DFT results

Formula  Space group  Theory  Result
barium yttrium indium telluride (BaYInTe3)  Imm2  PBE, averaged at 300 K  average hole effective mass 0.40 m_e
B20 RuGe  P213  r2SCAN  formation energy per atom -0.3 eV/atom
potassium calcium beryllium fluoride (K2CaBeF6)  Fm-3m  r2SCAN  net spin moment 0.0 μB per atom
sodium zinc aluminum arsenide (NaZnAl3As4)  P63mc  r2SCAN  D_calc 4.00 g cm⁻³; E_compound − E_competing phases 111 meV/atom; cohesive energy Ec 3.25 eV/atom
lithium arsenide (LiAs)  P212121  HSE06  calculated E_gap 1.4 eV
gold chromium oxide (AuCrO2)  P63/mmc  r2SCAN+U+rVV10  net spin moment 0.0 μB per atom
Cu2BeSiSe4  Pmn21  r2SCAN  net spin moment 0.0 μB per atom
gallium rhodium oxide (GaRh3O6)  R3  r2SCAN  volume 10 Å³ per atom
actinium copper silicide (AcCu2Si2)  I4/mmm  r2SCAN+rVV10, from the Fermi surface  average plasma frequency 5.09 eV
Sr2Rh2Sn  Immm  PBEsol  net spin moment 0.0 μB per atom
Li6Nd(BO3)3  P21/c  r2SCAN, quasi-harmonic to first order  αV/3 at 300 K (r2SCAN) 15.8 ppm/°C; r2SCAN average linear TEC in the range 300–1000 K 18.4 ppm/°C; Grüneisen γ (300 K, r²SCAN) 1.34; isochoric temperature derivative of pressure at 300 K from r2SCAN 3.54 MPa/K
HgIn2Se2  P-3m1  r2SCAN+rVV10  net spin moment 0.0 μB per atom